First-principles data

MoNb (No. 221) was studied in DFT (r2SCAN), where its TDDFT reflectance at 58.4 nm equals 28.7 %, its TDDFT reflectance at 30.4 nm equals 6.39 %, its TD-DFT optical penetration depth δp at λ = 58.4 nm equals 7.6 nm and its TD-DFT optical penetration depth δp at λ = 30.4 nm equals 4.9 nm.